DFT results

## cadmium iodide (CdI2) (R-3m, no. 166), P = 3 GPa
rev-vdW-DF2 results
a-axis length: 4.139 Å
cell length c: 19.56 Å
theoretical density: 6.289 g cm⁻³
⟨dNN⟩: 2.957 Å
average distance from the Cd site to its 6 nearest neighbors: 2.957 Å
lab value: CdI2 (α (C6), P-3m1) at ambient pressure: density 5.67 g/cm³